Simulation summary

## tetragonal BaTiO3(001) film (space group P4mm) between two short-circuited NiO2-terminated LaNiO3(001) electrodes, 17 cation planes thick, ending in BaO, cubic perovskite LaNiO3 strained to fit the film, abrupt single-domain model
r2SCAN+rVV10 results
remark: not checked against measurements
through-thickness strain in the middle of the film relative to bulk strained to the same in-plane lattice: -0.9 %
average out-of-plane polar cation–anion displacement in the bulk: 0.14 Å